DFT results

Within hybrid DFT (HSE06), monoclinic (P21/c) HfO2 with Si on 12.5% of the cation sites (stress-free, one quasi-random Hf28Si4O64 cell) (remark: not checked against measurements; the monoclinic phase is strongly distorted) is found to have a calculated band gap (counting any defect levels) of 5.9 eV. C trapped at a vacancy of Al in NiAl (Pm-3m) (C next to 5 Ni and 1 Al, host Ni displaced off the lattice sites) was studied in RPBE on rescaled r2SCAN geometries (remark: not checked against measurements; the lone vacancy reconstructs, with one Ni atom moved from its own site to a site of Al), where its binding energy of interstitial C to the vacancy (positive if they attract, without zero-point energy) equals 1.13 eV and its binding energy of interstitial C to the vacancy (positive if they attract, with zero-point energy from r2SCAN) equals 1.14 eV. A substitutional phosphorus impurity at the zinc site (P_Zn) in ZnInGaO4 (R3m) (ordered approximant, 1e20 defects/cc, each with charge +3, excl. free-carrier scattering, directional avg.) was studied in PBEsol (partly with r2SCAN force constants) + T-matrix and Boltzmann transport (remark: the same calculation in r2SCAN missed its lab check on dopants that give free carriers; the real, disordered material conducts heat much less well), where its lattice thermal conductivity at 300 K (with only the defect's mass change) equals 22.4 W/(m K). Within LAK + Landauer transport, B at the Σ13(431)[-111] symmetric tilt GB in bcc Mo (interstitial segregant, 0.99 atoms/nm² of boundary) (remark: the same calculation in r2SCAN missed its lab check on pure metals' clean boundaries; may not be converged) is found to have a specific resistance added to the clean boundary's of -0.018 fΩ m², a specific resistance of 0.844 fΩ m², a mean electron reflection probability of 49.1 % and a Landauer conductance per area of 0.5810 ×10¹⁵ S/m². Within r2SCAN+rVV10, an N atom (bonded to 3 C, and to Ir of the surface) of intact adsorbed NMe3 on bare Ir(111) (coverage 0.98 per nm²) is found to have a bond length N-C of 1.48 Å, a bond length N-Ir (to the surface) of 2.25 Å and a height above the adsorbate-free surface's top heavy atom of 2.4 Å. Within hybrid DFT (HSE06), interstitial Ti in monoclinic HfO2 (P21/c) (charge +1, spin 1/2, about Ci symmetry, nucleus: Hf with 7 O at 2.03 to 2.25 Å, 4.95 Å from the atom with the most spin, mean of 2 alike) (remark: hardly checked against measurements for such a metal; the isotropic part lacks core polarization) is found to have a principal ¹⁷⁷Hf hyperfine value (smallest in size) of 3.51 MHz, a principal ¹⁷⁷Hf hyperfine value (middle in size) of 3.72 MHz and a principal ¹⁷⁷Hf hyperfine value (largest in size) of 4.62 MHz. Within RPBE//rev-vdW-DF2, SiH3OH on Si-terminated Mo3Si(110) (remark: the same calculation in rev-vdW-DF2 missed its lab check) is found to have an adsorption energy (negative if bound) of -0.96 eV and a formation energy (against H2O(g), SiH4(g) and H2(g)) of -1.46 eV. Within DFT (r2SCAN), an O atom (bonded to 3 Ga; 3.04 Å from the defect) at an O vacancy holding one H (charge -1; as H on metal; the missing O was bonded to 3 Ga; nearest metals Ga at 1.5 Å, Ga at 1.7 Å, Ga at 2.1 Å, Ga at 3.2 Å and Ga at 3.4 Å) in amorphous oxide of Ga and Zn in the atomic ratio 5:1 (remark: such values missed their lab check; a learned potential made the glass; metals trap two of the electrons, and in HSE06 such forms are almost never as stable as charge +1) is found to have a quadrupole coupling C_Q of ¹⁷O of 4.65 MHz and a field-gradient asymmetry η of 0.59. Within r2SCAN+rVV10, the reaction C3H8(g) → CH(CH3)2* + H* (dissociative adsorption; CH(CH3)2 goes to the Si atom and H to the C atom) at an atom of a step's edge and the lower terrace's nearest (bare C and bare Si) on otherwise H-terminated 4H-SiC(0001) with bilayer steps (in-plane supercell area 2.62 nm²) is found to have a length of the new C-Si bond in the product of 1.98 Å and a length of the new H-C bond in the product of 1.09 Å. Within HSE06 on r2SCAN geometries, an In atom (neighbours O at 1.99, 2.10, 2.13, 2.14 and 2.16 Å; nearest metal Zn at 3.03 Å; 4.24 Å from the defect) at interstitial H (charge 0; as H on metal; nearest metals Zn at 1.7 Å, In at 2.2 Å, Zn at 2.4 Å, Zn at 2.6 Å and Zn at 3.2 Å) in amorphous phase of In-Ga-Zn-O with 1:1:2 cation stoichiometry (remark: a learned potential made the glass; the structure isn't a minimum in HSE06; this method's Ga and In couplings were 30 to 70% too small in two measured radicals; the isotropic part lacks core polarization; this form is never the stable one in HSE06) is found to have an isotropic ¹¹⁵In hyperfine coupling of -26.9 MHz, a principal ¹¹⁵In hyperfine value (smallest in size) of -23.5 MHz, a principal ¹¹⁵In hyperfine value (middle in size) of -28.3 MHz and a principal ¹¹⁵In hyperfine value (largest in size) of -28.9 MHz. Within LAK + Landauer transport, N at the (11-22)[1-100] symmetric tilt grain boundary in hcp Ru (interstitial, 1.06 solute atoms per nm²) (remark: the same calculation in r2SCAN missed its lab check on pure metals' clean boundaries; may not be converged) is found to have a specific resistance added to the clean boundary's of 0.048 fΩ m², a specific resistance of 0.441 fΩ m², a mean electron reflection probability of 42.6 % and a Landauer conductance per area of 0.9662 ×10¹⁵ S/m². One H2 molecule in glassy SiO2 of low density (in the ring of 8 Si and 8 O forming one cell's limiting constriction, whose centre lies 2.79 Å from the nearest atom of the undistorted network, shortest contact 2.58 Å for H···O) was studied in rev-vdW-DF2 on r2SCAN+rVV10 geometries (remark: not checked against measurements; the glass is a bond-switching model), where its barrier to permeation (highest point of the easiest path through the glass, relative to the free gas) equals -0.03 eV and its barrier to diffusion (highest point of the easiest path through the glass, relative to the lowest site) equals 0.09 eV. the Σ49 (9-14)[11-2] symmetric tilt grain boundary in bcc Nb was studied in DFT-PBEsol (remark: not checked against measurements; a lower structure may exist; may depend on the cell's size), where its work of separation equals 3.76 J/m². A substitutional niobium impurity at the germanium site (Nb_Ge) in zinc-blende GeSi (ordered model, q = -1, spin moment 2 μB, without phonon-carrier scattering, n_def = 1×10²⁰ cm⁻³) was studied in r2SCAN + T-matrix and Boltzmann transport (remark: this method missed its lab check on dopants that give free carriers; leaves out scattering by the defect's spin or reorientation; the real, disordered material conducts heat much less well), where its lattice thermal conductivity at 300 K (free paths limited by boundaries to 20 nm) equals 7.54 W/(m K), its lattice thermal conductivity at 300 K (free paths limited by boundaries to 100 nm) equals 15.3 W/(m K) and its lattice thermal conductivity at 300 K (free paths limited by boundaries to 1000 nm) equals 28.1 W/(m K). Within DFT-PBEsol, rutile-structured TiO2 (film orientation: (111), imposed fraction of misfit to WO2: 25%, space group: C2/c, axes: ideal rutile with a ≤ b) (remark: not checked against measurements) is found to have a lattice constant a of 4.631 Å, a lattice constant b of 4.631 Å, a lattice constant c of 2.932 Å, a volume per formula unit of 31.44 Å³ and a largest deviation of a cell angle from 90° of 0.9 degrees. The initial uptake of Mo(C6H6)2 after the inhibitor acetylacetone (enol) (100 Pa; a layer with a one-molecule gap in each cell wherever it stays) on bare Mo(110) versus amorphous SiO2 with 4.1 OH per nm² (precursor at 10 Pa) was studied in transition-state theory on rev-vdW-DF2//r2SCAN+rVV10 (no better than guessing on published processes) (remark: this method missed its lab check on sticking probabilities; first steps on ideal surfaces, not a film's selectivity; one patch of a glass that a learned potential made; the limits are for a further step that takes 1 s or no time; the slab has a lower form; this approach missed its lab check on selectivity; uptake on Mo(110) is rough; uptake on SiO2 may be too low), where its lower limit of log10 of the uptake rate on Mo(110) over that on SiO2 (150 °C) equals -19.2, its lower limit of log10 of the uptake rate on Mo(110) over that on SiO2 (250 °C) equals -15.6, its lower limit of log10 of the uptake rate on Mo(110) over that on SiO2 (350 °C) equals -13.1, its upper limit of log10 of the uptake rate on Mo(110) over that on SiO2 (150 °C) equals -15.8, its upper limit of log10 of the uptake rate on Mo(110) over that on SiO2 (250 °C) equals -10.2 and its upper limit of log10 of the uptake rate on Mo(110) over that on SiO2 (350 °C) equals -6.4. Within DFT (r2SCAN), the (111) intrinsic stacking fault in C (Fd-3m) (2% biaxial compressive strain in the plane) (remark: not checked against measurements) is found to have a fault energy of 178 mJ/m². rock salt AlN with In on 33.3% of the cation sites (stress-free, one quasi-random Al32In16N48 cell) was studied in r2SCAN+rVV10 (remark: this method missed its lab check), where its energy relative to the wurtzite phase equals 530.1 meV per formula unit. a van der Waals stack of 4 MoS2 monolayers arranged as AbA/BcB/AbA/BcB (registry given bottom first, anions in caps) was studied in DFT (LDA) (remark: not checked against measurements), where its lattice constant (fixed at the lone layer's) equals 3.120 Å, its electrostatic potential step (vacuum above minus below) equals -84.9 mV and its out-of-plane 2D polarization (positive upward) equals -0.752 pC/m. A C atom (in C4HF5; bonded to 2 F and C, and to N of the surface) of reacted hexafluorobutadiene (split into C4HF5 (with H from the slab, on N) and F (with no bond to the surface)) on AlN(0001) with its top Al layer fully capped by NH2 and NH3 in a 3:1 ratio (at a coverage of 1.00/nm²) was studied in PBEsol ΔSCF on r2SCAN+rVV10 geometries (remark: not checked against measurements; the slab has an unscreened polarization field; other products may be lower), where its core-level C 1s binding-energy shift (relative to C bonded to 2 F and C in gaseous C4F6) equals -2.27 eV. Within r2SCAN molecular dynamics, the recoil ejection of SiF2 from the surface of initially bare Si(100), with buckled dimers (p(2×2)), then modified (added F: 10.2 per nm²) (kick along the outward normal to the group SiF2 as a whole, which has 2 Si-Si bonds to the surface and whose Si lies 1.49 Å below the highest atom, 1.18 nm² cell at 0 K, one trajectory after a recoil of 5.413 eV) is found to have a gain in potential energy (at 244.73 fs) of 3.90 eV. Within DFT (LDA), LaScO3 in its perovskite form ((110)-oriented film under -2% biaxial strain, Pnma phase, pseudocubic axes with a ≤ b, single domain, constant strain, T = 0 K) (remark: not checked against measurements) is found to have a permittivity between fields of ±1 MV/cm (normal to the film) of 27.2, a polarization induced by 1 MV/cm (normal to the film) of 2.32 μC/cm² and an energy density stored at 1 MV/cm (normal to the film) of 1.17 J/cm³. near-interface regular In–O bond, a-Al2O3 on a-InGaZnO4 (2.0 Å into the amorphous InGaZnO4 from interface 1, total charge 0, reaction: In-O + NH3 → In-NH2 + H-O) was studied in HISS (remark: one path at one site in one model; the bonds that change differ from those named; an end point may not be fully relaxed; not checked against measurements), where its energy of the initial state relative to the neutral site alone and NH3 in the gas equals 0.20 eV. Within r2SCAN on r2SCAN+rVV10 geometries, a surface Ga atom (bonded to 3 As, and to Br of the adsorbate; 0.2 Å below the adsorbate-free surface's top heavy atom) beside reacted HBr (split into Br (on Ga) and H (on As)) on pristine GaAs (110) facet (at a coverage of 0.74/nm²) (remark: other products may be lower) is found to have a Bader charge of Ga (ground state) of 0.84 e and a Bader charge of Ga (with the core hole, counting its charge) of 0.81 e.